Computed values

## Ge(111):H with one H on every atop site, band of the rock of CH3 bonded to Si (the 3rd highest in wavenumber of 3 such; one mode per cell) at the reacting site after the step Ge-H* + SiMe3(NMe2) → Ge-SiMe3* + HNMe2, 1.2 nm² surface cell
r²SCAN+rVV10 results
remark: not checked against measurements; the product may have lower forms
absolute IR intensity A per cell (E-field perpendicular to the surface): 0.0 km/mol

## a-In-Ga-O (cation ratio In:Ga = 1:2), O atom (bonded to 3 Ga; 3.04 Å from the defect) at an O vacancy (charge 0; the missing O was bonded to 1 In and 3 Ga; nearest metals Ga at 1.6 Å, Ga at 1.7 Å, Ga at 2.3 Å, In at 2.7 Å and Ga at 3.2 Å)
HSE06 on r²SCAN geometries results
remark: such values missed their lab check; a learned potential made the glass
electric quadrupole coupling constant C_Q of the O-17 nucleus: 5.80 MHz

## clean TiN(100) after replacing N with 3 F at 1.4 nm⁻², recoil ejection of TiF2 from the surface, Ti at z_top − 1.79 Å (z_top = highest atom), TiF2 kicked as one unit along the outward normal with its shared ligands, bonded to the surface via 4 Ti-N and 4 F-Ti, A = 0.71 nm², T = 0 K, 9.158 eV recoil, single trajectory
r²SCAN molecular dynamics results
mag. moment on the TiF2 (atomic spheres, 137.66 fs): 1.43 μB
mag. moment on the TiF2 (atomic spheres, 171.34 fs): 1.37 μB
mag. moment on the TiF2 (atomic spheres, 207.83 fs): 1.44 μB

## cubic In2O3, magnesium-for-indium substitution, on In bonded to 6 O at 2.19 Å on average, magnetization 1 μB per cell at charge 0 and 0 μB per cell at charge -1, not the lowest-energy form at charge -1
r²SCAN results
remark: the same atoms are lower as another defect; from an extrapolated curve; such values missed their lab check
relaxation energy in charge state 0, from the equilibrium geometry of charge state -1: 0.47 eV
Huang–Rhys S of the final charge state 0 after a vertical transition at the geometry of charge state -1: 14

## wurtzite ZnO (0001) slab model (space group P63mc, 6 cation layers, no substrate), 2×2 periodicity, ion pairs adsorbed at 4 per 36 Å², NH2⁻ on the positive side and H⁺ on the negative side
r²SCAN+rVV10 results
remark: not checked against measurements
bond length averaged over cation layer 1 counting inward from the face toward which the polarization points: 1.956 Å
bond length averaged over cation layer 2 counting inward from the face toward which the polarization points: 1.980 Å
bond length averaged over cation layer 3 counting inward from the face toward which the polarization points: 1.971 Å
bond length averaged over cation layer 4 counting inward from the face toward which the polarization points: 1.971 Å
bond length averaged over cation layer 5 counting inward from the face toward which the polarization points: 1.972 Å
bond length averaged over cation layer 6 counting inward from the face toward which the polarization points: 2.015 Å

## Ti(CH3NCH2)(N(CH3)2)Cl2 adsorbed on Si-terminated C49-TiSi2(021) (axes a < c < b)
optB88-vdW//rev-vdW-DF2 results
remark: the same calculation in rev-vdW-DF2 missed its lab check
formation energy with Ti(s), CH4(g), NH3(g), HCl(g) and H2(g) as reference species: -1.73 eV

## the gas-phase oxidative addition Ru(cymene) + H2S → RuH(cymene)(SH), cymene: p-cymene
transition-state theory with Eckart tunneling on r²SCAN-D4//ωB97X-D3(BJ) (ωB97X-V for some structures) results
remark: the same calculation in ωB97M-V missed its lab check on rates; in ωB97M-V at 300 °C it's limited by collisions, so only an upper bound; needs a change of spin, so may be far slower; overstated, as the saddle lies below the reactants; may be far slower at low pressure
log10 of the high-pressure-limit rate constant (cm³ molecule⁻¹ s⁻¹) for the triplet pathway at 100 °C: -9.4
log10 of the high-pressure-limit rate constant (cm³ molecule⁻¹ s⁻¹) for the triplet pathway at 200 °C: -9.3
log10 of the high-pressure-limit rate constant (cm³ molecule⁻¹ s⁻¹) for the triplet pathway at 300 °C: -9.3
log10 of the high-pressure-limit rate constant (cm³ molecule⁻¹ s⁻¹) for the triplet pathway at 400 °C: -9.3

## zircon (ZrSiO4), oxygen vacancy neighboring an yttrium-for-zirconium substitution, charge 0, spin 1/2, about Cs symmetry, nucleus: O with 1 Si at 1.61 Å and 2 Zr at 2.15 to 2.30 Å, 1.61 Å from the atom with the most spin, mean of 2 alike
HSE06 results
remark: this charge is never the stable one
p contribution to the site's PAW-sphere spin magnetisation: 0.044 electrons